crystal; symmetry; theory; D(E) averaged from about 0.2 eV below to about 0.2 eV above EF [states/eV per atom]
BaZnIn; C2/m; OFR2; 0.762